crystal	space group	system	method	remark	result
AlHf₂NbO₈	I-4m2, tetragonal	-	SCAN	-	harmonic average of the effective mass of holes over crystal directions 2.115 m_e; median energy of optical excitations 8.660 eV
C₃H₉ClSi	P2₁/m, monoclinic	at a pressure of 1.5 GPa	rVV10	doubtful	harmonic average of the effective mass of holes over crystal directions 1.573 m_e
K₂MgSe₃SiTe	Cm, monoclinic	-	LDA	doubtful	harmonic average of the effective mass of holes over crystal directions 0.724 m_e
CH6BF4N3	R3m	at 6 GPa	rVV10	-	harmonic average of the effective mass of holes over crystal directions 2.553 m_e
cyanogen	Pbca, orthorhombic	at a pressure of 1 GPa	rev-vdW-DF2	-	harmonic average of the effective mass of holes over crystal directions 2.803 m_e
RbBrCl2	R-3m	+2% biaxial strain in the (0001) plane, other dimensions held	GGA-PBEsol	doubtful	harmonic average of the effective mass of holes over crystal directions 1.925 m_e
CaCs₂Mg₂Te₄	C2/m, monoclinic	-	r²SCAN	doubtful	harmonic average of the effective mass of holes over crystal directions 0.898 m_e
O₁₀RhSi₄	P4/ncc, tetragonal	-	r2SCAN+rVV10	-	harmonic average of the effective mass of holes over crystal directions 2.840 m_e; maximum local spin moment 1.558 Bohr magnetons
C4H2N4S4	C2/c	at 6 GPa	HSE06+D3	doubtful	harmonic average of the effective mass of holes over crystal directions 2.443 m_e
La₂NbO₈Ta	Pnc2, orthorhombic	at a pressure of 12 GPa	GGA-PBEsol	doubtful	harmonic average of the effective mass of holes over crystal directions 2.799 m_e
KNaPH	P3m1	+3% uniaxial strain along [11-20], other dimensions held	BEEF-vdW	-	harmonic average of the effective mass of holes over crystal directions 1.161 m_e; strain energy per atom 2.498 meV per atom; uniaxial stress (tension positive) 1.158 GPa
Pb₂SnSrTe₄	P4/mmm, tetragonal	under +0.75% shear between [110] and [001]	GGA-PBEsol	-	harmonic average of the effective mass of holes over crystal directions 0.136 m_e; strain energy per atom 0.074 meV per atom; shear stress component 0.089 GPa